An O atom (bonded to 3 Ga; 3.90 Å from the defect) at an O vacancy holding two H (charge +2; as one H on metal and a hydroxyl; the missing O was bonded to 2 Ga and 1 Zn; nearest metals Ga at 1.8 Å, Ga at 2.1 Å, Zn at 2.5 Å, Ga at 2.9 Å and Ga at 3.1 Å) in amorphous Ga-Zn oxide (Ga:Zn = 5:1) was studied in LAK on r2SCAN geometries (remark: such values missed their lab check; a learned potential made the glass), where its nuclear quadrupole coupling constant C_Q of ¹⁷O equals 5.44 MHz.

Substitutional Ar (W site) at the 1/2⟨111⟩ dislocation of edge character in wolfram (Im-3m) (1/2⟨111⟩(110) slip system, dislocation line along ⟨112⟩, one defect every 7.7 Å along the dislocation) was studied in GGA-PBEsol, where its distance between Ar and its closest neighboring atom in the bulk equals 2.73 Å and its Löwdin charge of Ar in the bulk equals 0.47 e.

hexafluorobutadiene adsorbed on amorphous HfO2 with 6.7 F per nm² (not dissociated, surface concentration 0.84E14 cm-2) was studied in HSE06-D3//r2SCAN+rVV10 (remark: not checked against measurements; one small patch, and a learned potential made the glass; the surface is metastable, as it has a lower form), where its E$_{ad}$ (negative values indicate attraction to the surface) equals -0.74 eV.

Sc- and P-codoped o-HfO$_{2}$ (Pca2₁), Sc at 6.25% and P at 6.25% of the cation sublattice (stress-free, Hf$_{28}$Sc$_{2}$P$_{2}$O$_{64}$ SQS supercell, one configuration) was studied in LDA, where its ε$_{r}$^S (static, mean) equals 24.2, its long-axis (a) static dielectric constant, strain-clamped equals 19.7, its constant-strain static dielectric constant, b-axis component equals 26.8 and its static dielectric constant along the polar c axis at fixed strain equals 26.2.

tetragonal (P42/nmc) Hf$_{0.5}$Zr$_{0.5}$O$_{2}$ co-doped with 6.25 at.% Y and 3.12 at.% W (cation basis) (stress-free, Zr$_{15}$Hf$_{14}$Y$_{2}$WO$_{64}$ SQS supercell, one configuration) was studied in HSE (remark: not checked against measurements), where its shortest pseudocubic lattice parameter equals 5.084 Å, its intermediate edge length of the pseudocubic cell equals 5.102 Å and its longest pseudocubic axis equals 5.196 Å.

Within r²SCAN, a Ga atom (bonded to 4 O; 2.91 Å from the defect) at an O vacancy with one H 2.7 Å away (charge -1; as H on metal; the missing O was bonded to 1 Ga and 2 Zn; the metals nearest to the vacant site are Ga at 1.4 Å, Zn at 1.8 Å, Ga at 2.9 Å, Zn at 3.4 Å and Ga at 3.7 Å) in low-density amorphous InGaZnO$_{4}$ (5.53 g/cm³) (remark: not checked against measurements; a learned potential made the glass; metals trap two of the electrons, and in HSE06 such forms are almost never as stable as charge +1; without the cell's charged background, about 0.2 eV higher per unit of positive charge; with the core hole its sign may differ) is found to have a Ga 1s XPS binding energy shift (initial-state approximation) referenced to the mean of all Ga sites in the defect-free film of -0.37 eV and a Ga 1s binding energy shift without final-state effects, relative to the same atom in the absence of the defect of -0.24 eV.

Within HSE06 + transition-state theory with a kT/h prefactor, an oxygen vacancy near the a-Al$_{2}$O$_{3}$/β-Ga$_{2}$O$_{3}$(-201) interface (3.1 Å into the β-Ga2O3 from interface 2, total charge +1, reaction: H in the O vacancy → the vacancy + H on a nearby anion) (remark: one path at one site in one model; not checked against measurements) is found to have a log10(k$_{f}$/s⁻¹) with zero-point energy correction at 125 °C of -15.3, a log10(k$_{f}$/s⁻¹) with zero-point energy correction at 400 °C of -3.6, a log10(k$_{reverse}$ [s⁻¹]) at 125 °C, incl. ZPE of -0.1 and a log10(k$_{reverse}$ [s⁻¹]) at 400 °C, incl. ZPE of 5.4.

A substitutional Mn impurity at the Mg site in ordered Mg$_{0.75}$Cd$_{0.25}$Te (P-43m) (atomically ordered alloy, growth limit most favourable to defect formation, manganese and magnesium chemical potentials of -1.17 and -1.96 eV, respectively, measured from the elements) was studied in r2SCAN+rVV10 with HSE06 band edges (remark: the defect may not keep this charge in a larger cell; not checked against measurements), where its defect formation energy at the valence band maximum (q = +2) equals 0.61 eV.

diffusion of the pair of substitutional S and a vacancy on Si sites along the coincidence interface of Si-terminated CoSi2(111) with Ta-terminated WC-type TaN(0001) (matched at 7:12 surface cells, rotated by 10.9°, TaN strained by -2.2% and -2.2%) was studied in r²SCAN (remark: this method missed its lab check; an idealized interface), where its barrier height for diffusive migration along [-101] equals 3.38 eV, its barrier height for diffusive migration along [1-21] equals 3.38 eV, its lowest-direction migration energy relative to bulk equals 1.30 eV and its migration barrier in the easiest direction minus the bulk's, plus the segregation energy equals -0.60 eV.

A Cl–N defect pair (Cl$_{Se}$–N$_{Se}$) in 2H-tungsten(IV) selenide (P6$_{3}$/mmc) (2H polytype, at the measured lattice, charge 0, C3v symmetry, atom: the defect's Cl, with 3 W and 1 N as neighbours) was studied in r²SCAN, where its Einstein frequency along the stiffest axis (all other atoms fixed) equals 277 cm-1, its second-highest vibrational wavenumber from the single-atom partial Hessian (all other atoms frozen) equals 212 cm-1 and its single-atom vibrational frequency in the softest direction with all other atoms frozen equals 212 cm-1.

Within rev-vdW-DF2//r2SCAN+rVV10, the etch step H(g) → H (on the site's neighbour N), with none of the surface's bonds parted (the first reaction of H• near the Si-N back bond (to *NH) of (*N)2(*NH)SiF) on amorphous Si$_{3}$N$_{4}$ surface with 4.3 F/nm² and 4.3 NH/nm² (near the site: one N that starts bonded to H at 1.01, Si at 1.69 and Si at 1.71 Å, 1.16 nm² cell) (remark: not checked against measurements; one patch of a glass that a learned potential made; one site of one small amorphous model; the surface is metastable, as it has a lower form) is found to have an energy change on adsorption of the intact reactant (negative if bound) of -0.11 eV.

Ca-Hf co-doped h-BN-like AlN (8.33% Ca, 8.33% Hf of cation sites), constrained to be planar (in-plane cell vectors of the wurtzite phase's (0001) plane scaled by 0% biaxial strain, one special quasi-random Al$_{40}$Ca$_{4}$Hf$_{4}$N$_{48}$ cell) was studied in r2SCAN+rVV10, where its average effective coordination number of Al equals 3.4, its d$_{mean}$(Al), bond length equals 1.837 Å, its average effective coordination number of Ca equals 4.5, its d$_{mean}$(Ca), bond length equals 2.165 Å, its average effective coordination number of Hf equals 4.4 and its d$_{mean}$(Hf), bond length equals 2.033 Å.